Calculated properties

Calculations on orthorhombic molybdenum trioxide (100)/orthorhombic SrNb₆O₁₆(010) with r2SCAN+rVV10 with HSE06 band edges yield a VBM of MoO₃ relative to SrNb₆O₁₆ of -1.83 eV and a CBM of MoO₃ relative to SrNb₆O₁₆ of -1.77 eV.
Calculations on Pbam Ca2SnO4(010) on Fd-3m Si(100), fit 3 with r2SCAN+rVV10 yield a shortest film–substrate distance of 1.72 Å and an interface dipole of -3.17 eV.
With r2SCAN+rVV10, we obtain for orthorhombic Nb₃B₄(001) on an orthorhombic silicon disulfide (110) substrate, coincidence cell 2 a shortest film–substrate distance of 2.42 Å and an interface dipole of -0.175 eV.
Calculations on I4/mcm CuAl2(110) on F-43m SiC(110) with r2SCAN+rVV10 (remark: this method failed a lab check: work of separation) yield an interfacial work of separation of 2.65 J m-2.
Calculations on delafossite PtCoO₂(011̄2) on a hexagonal titanium(101̄0) substrate with r2SCAN+rVV10 yield an interfacial work of separation of 4.68 J m-2, a shortest film–substrate distance of 1.97 Å and a Φ(PtCoO₂) − Φ(Ti) of 1.11 eV.
With r2SCAN+rVV10 with HSE06 band edges, we obtain for cubic barium sulfide (100)/orthorhombic Ba₅Sb₄(001) a VBM of BaS relative to Ba₅Sb₄ of -2.18 eV and a CBM of BaS relative to Ba₅Sb₄ of 0.172 eV.
Calculations on hexagonal zirconium(101̄0) on a tetragonal Ba₂OTe(001) substrate with r2SCAN+rVV10 (remark: this method failed a lab check: work of separation) yield an interfacial work of separation of 1.18 J m-2.
Calculations on monoclinic zirconium triselenide (001)/K2NiF4-type Ba₂ZrS₄(001) with r2SCAN+rVV10 with HSE06 band edges yield a VBM of ZrSe₃ relative to Ba₂ZrS₄ of -0.548 eV and a CBM of ZrSe₃ relative to Ba₂ZrS₄ of -0.963 eV.
With r2SCAN+rVV10, we obtain for I4/mmm TaNi2(110) on P63mc ZnS(0001)A [4H polytype] a shortest film–substrate distance of 2.11 Å and an interface dipole of -0.464 eV.
Calculations on P21/c Ca3WO6(001) on Pnma CaH2(001), fit 2 with r2SCAN+rVV10 with HSE06 band edges yield a VBM of Ca₃WO₆ relative to CaH₂ of -1.22 eV and a CBM of Ca₃WO₆ relative to CaH₂ of -0.733 eV.
With r2SCAN+rVV10, we obtain for tetragonal cadmium germanium arsenide (101) on a cubic xenon(110) substrate an interfacial work of separation of 0.144 J m-2, a shortest film–substrate distance of 3.47 Å and an interface dipole of 0.342 eV.
Calculations on hexagonal AuSn(0001) on a trigonal BaMg₂P₂(0001) substrate, coincidence cell 2 with r2SCAN+rVV10 (remark: this method failed a lab check: work of separation) yield an interfacial work of separation of 2.14 J m-2.